{"formula": "unsupported 5-cation-layer Hf0.5Zr0.5O2 (111) slab cleaved from the monoclinic P21/c phase", "case": "alternating Hf/Zr layers, coverage of 2 H2O per 49 Å² surface cell on each side", "xc": "r2SCAN+rVV10", "remark": "not checked against measurements; sensitive to the arrangement of H", "absolute value of the vacuum-level discontinuity across the film [eV]": 0.04, "ΔIP vs. bare film (bulk VBM reference, mean of both surfaces) [eV]": -0.42}
{"formula": "T-phase (P42/nmc) ZrO2 (101) film with 5 layers of metal ions and vacuum on both sides", "case": "1 adsorbed HF per face per 45 Å² surface unit cell, indices based on a 3.6 × 3.6 × 5.2 Å unit cell", "xc": "LDA on r2SCAN+rVV10 geometries", "remark": "not checked against measurements; sensitive to the arrangement of H", "absolute value of the vacuum-level discontinuity across the film [eV]": 0.01}
{"formula": "a free-standing (100) film of 8 cation layers cut from tetragonal (P42/nmc) HfO2", "case": "indexed on a 3.6 × 3.6 × 5.2 Å cell, with 1 H2O taken up on each face per 37 Å² cell", "xc": "r2SCAN+rVV10", "remark": "not checked against measurements; it may have no barrier to the lower form; sensitive to the arrangement of H; only metastable", "absolute value of the vacuum-level discontinuity across the film [eV]": 1.11}